Simulation summary

Within r²SCAN+rVV10, bilayer Mg3Si2O5(OH)4 (remark: this method failed a lab check: normal stiffness) is found to have a normal stiffness of 75.4 GPa/nm.

Within r²SCAN+rVV10, a bilayer of HfS$_3$ is found to have a normal stiffness of 64.7 GPa/nm, a shear stiffness of 19.6 GPa/nm and a z$_{min}$(upper-layer nuclei) − z$_{max}$(lower-layer nuclei) of 3.04 angstrom.

Within r²SCAN+rVV10, bilayer TaReTe4 is found to have a normal stiffness of 44.5 GPa/nm, a shear stiffness of 17.5 GPa/nm and a z$_{min}$(upper-layer nuclei) − z$_{max}$(lower-layer nuclei) of 2.91 angstrom.

a bilayer of Cd(OH)$_2$ was studied in r²SCAN+rVV10 (remark: this method failed a lab check: normal stiffness), where its normal stiffness equals 135 GPa/nm.

Within r²SCAN+rVV10, a bilayer of RuOCl$_2$ (remark: this method failed a lab check: normal stiffness) is found to have a normal stiffness of 50.9 GPa/nm.

Within r²SCAN+rVV10, bilayer CuTe is found to have a normal stiffness of 46.2 GPa/nm, a shear stiffness of 20.6 GPa/nm and a z$_{min}$(upper-layer nuclei) − z$_{max}$(lower-layer nuclei) of 3.28 angstrom.

Within r²SCAN+rVV10, two-layer As$_2$S$_3$ (bulk space group 2) (remark: this method failed a lab check: normal stiffness) is found to have a normal stiffness of 60.7 GPa/nm.

a bilayer of TaS$_2$ was studied in r²SCAN+rVV10, where its normal stiffness equals 70.5 GPa/nm, its shear stiffness equals 22.9 GPa/nm and its z$_{min}$(upper-layer nuclei) − z$_{max}$(lower-layer nuclei) equals 2.99 angstrom.